Calculated properties

1. a-In–Ga–Zn–O with cation ratio In:Ga:Zn = 2:1:3, Zn atom (bonded to 4 O; 3.06 Å from the defect) at interstitial H (charge -1; as a hydroxyl; nearest metals Zn at 2.4 Å, Ga at 2.4 Å, In at 2.6 Å, In at 2.8 Å and Zn at 3.0 Å): r²SCAN (remark: not checked against measurements; a learned potential made the glass; metals trap two of the electrons, and in HSE06 such forms are almost never as stable as charge +1; without the cell's charged background, about 0.2 eV higher per unit of positive charge; with the core hole its sign may differ) Zn 1s binding energy shift without final-state effects, relative to the Zn average in the defect-free film 0.46 eV, Zn 1s binding energy shift in the initial-state approximation, relative to the same atom without the defect 0.16 eV